Simulation summary

We ran PET-MAD-S 1.6 (machine-learned potential) on orthorhombic AlY₃Se₂ (Immm) and found that its energy of formation is -1.5 eV/atom. When orthorhombic SrBaO₂ (Cmmm) is calculated with AM05, the energy of formation is -2.6 eV/atom. We ran r2SCAN on Zn3Ga5 (R-3m) and found that its energy of formation is 0.1 eV/atom. We ran PBEsol on monoclinic Ag₂RhF₈ (C2/m) and found that its energy of formation is -1.3 eV/atom. When tetragonal Mg₅STe₄ (I4̄m2) is calculated with SCAN (remark: doubtful: it includes the strain energy of another functional's geometry), the energy of formation is -1.1 eV/atom. We ran HSE06 on monoclinic Mo₆FeVB₈ (Cm) (remark: doubtful: it includes the strain energy of another functional's geometry) and found that its energy of formation is -0.5 eV/atom. We ran PBEsol on monoclinic AgCuUSr₂S₅ (Cm) and found that its energy of formation is -1.3 eV/atom. We ran MACE-MPA-0 (machine-learned potential) on tetragonal Sn₂MoNb₅ (P4̄m2) and found that its energy of formation is -0.2 eV/atom. When tetragonal Pd₂SrGe₂ (I4/mmm) is calculated with optB88-vdW (remark: doubtful: it includes the strain energy of another functional's geometry), the energy of formation is -0.7 eV/atom. When tetragonal Hg₂AgBSe₄ (I4̄) is calculated with PBEsol, the energy of formation is -0.1 eV/atom. We ran MS0 on monoclinic Pt₂VS₄Te₂ (C2/m) (remark: doubtful: it includes the strain energy of another functional's geometry) and found that its energy of formation is -0.4 eV/atom. When trigonal Bi₃Sc₉C₂N (P3̄m1) is calculated with HSE06, the energy of formation is -0.9 eV/atom. We ran OFR2 on monoclinic RhCoAs₂ (P2₁/m) (remark: doubtful: it includes the strain energy of another functional's geometry) and found that its energy of formation is -0.4 eV/atom. We ran N12 on trigonal Nb₂TaKRb₂O₉ (P3m1) and found that its energy of formation is -2.5 eV/atom. When LiFeSn2O6 (C2/c) is calculated with r2SCAN (remark: not the ground state), the energy of formation is -1.7 eV/atom. When orthorhombic SnCa₂Te₃ (Immm) is calculated with HSE06, the energy of formation is -1.3 eV/atom. When NbFeGe (Pnma) is calculated with TM (remark: doubtful: it includes the strain energy of another functional's geometry), the energy of formation is -0.5 eV/atom. We ran r2SCAN on rhombohedral ZnCd₃S₃Te (R3m) (remark: doubtful: it includes the strain energy of another functional's geometry) and found that its energy of formation is -0.7 eV/atom. We ran WC on CoNi2Al4 (C2/m) (remark: doubtful: it includes the strain energy of another functional's geometry) and found that its energy of formation is -0.5 eV/atom. We ran r²SCAN+rVV10 on a 2D slab of trigonal MnCa₂I₆ (P3̄1m) (1 monolayer) and found that its energy of formation is -1.7 eV/atom. We ran PBEsol on orthorhombic Ti₈SiGeC₄S₂ (Imm2) and found that its energy of formation is -1.1 eV/atom. We ran r²SCAN+rVV10 on tetragonal PdCo₂Si₂ (P4/mbm) and found that its energy of formation is -0.4 eV/atom. When IrRh2NiAl4 (R-3m) is calculated with HSE06 (remark: doubtful: it includes the strain energy of another functional's geometry), the energy of formation is -1.1 eV/atom. We ran HSE06 on tetragonal SnZr₂HfO₈ (P4̄2m) and found that its energy of formation is -3.1 eV/atom. We ran MACE-MPA-0 (machine-learned potential) on orthorhombic WYN₂ (Pnma) and found that its energy of formation is -1.1 eV/atom. When tetragonal La₅Ca (P4/mmm) is calculated with MACE-MPA-0 (machine-learned potential), the energy of formation is 0.0 eV/atom. When monoclinic Ni₂NbTe₂Se (P2₁/m) is calculated with r²SCAN+rVV10 (remark: doubtful: it includes the strain energy of another functional's geometry), the energy of formation is -0.5 eV/atom. We ran PET-MAD-S 1.6 (machine-learned potential) on Nb5Mo4Ru (P4/mmm) and found that its energy of formation is -0.2 eV/atom. When monoclinic Cu₅NiIr (Cm) is calculated with r²SCAN-L (remark: doubtful: it includes the strain energy of another functional's geometry), the energy of formation is 0.1 eV/atom. We ran MACE-MPA-0 (machine-learned potential) on tetragonal Pb₃SnZn₂Rh₈Fe₂ (I4/mmm) and found that its energy of formation is -0.2 eV/atom. We ran LAK on In6P2As3Sb (Pmm2) (remark: doubtful: it includes the strain energy of another functional's geometry) and found that its energy of formation is -0.4 eV/atom. When ZrTaC (C2/m) is calculated with r²SCAN+SOC, the energy of formation is -0.7 eV/atom.